Simulation summary

| crystal | space group | case | method | remark | result |
|---|---|---|---|---|---|
| bare Pt(111) | - | surface Pt atom (bonded to 9 Pt, and to Mo of the adsorbate; 0.1 Å above the adsorbate-free surface's top heavy atom) beside the adsorbed product of the step MoOCl4 → MoOCl3* + Cl*, coverage 0.94 per nm² | r2SCAN on r2SCAN+rVV10 geometries | the program warned about the relaxation's electronic state; the product may have lower forms | ground-state Bader charge of Pt -0.26 e; final-state Bader charge of Pt, including the core-hole charge -0.18 e |
| niobium disilicide | P6₂22 | vacancy-mediated Pt diffusion, Nb-site substitutional–vacancy pair, vacancy also on the Nb site | DFT (r2SCAN) | - | QB(Pt, TS) from Bader charge analysis -1.21 e; magnetic moment of Pt at the transition state 0 Bohr magnetons; transition-state relaxation volume 3.2 Å³; d_min(Pt-Si) at the TS 2.48 Å; d_min(Pt-Nb) at the TS 2.99 Å |
| nickel disilicide | Fm3̄m | Pt_Ni | DFT (r2SCAN) | - | q_Bader(Pt) -2.28 e; Pt magnetic moment 0 Bohr magnetons; relaxation volume ΔV_rel 9.8 Å³; minimum Pt-Si distance 2.45 Å |
| Pt_i in amorphous ZrB₂ | - | inserted into the largest voids, then relaxed, average over sites | DFT (r2SCAN) | a learned potential made the glass | Pt Bader charge at the local minimum -1.24 e; Bader volume of Pt at its equilibrium site 20.4 Å³; local moment on the Pt atom at its resting site 0 Bohr magnetons; dNN of Pt at its relaxed site 2.17 Å |
| m-HfO₂(010) clad between Pt(111) electrode layers | - | Pt atom (bonded to 9 Pt at 2.69 to 2.84 Å; 2.7 Å from the defect's centre; in the electrode's outer plane) at F on O's site (2.4 Å into the monoclinic HfO2(010) from the electrode's outer plane) in a stack | DFT (r2SCAN) | one small model of the interface | ground-state Bader charge of Pt -0.02 e |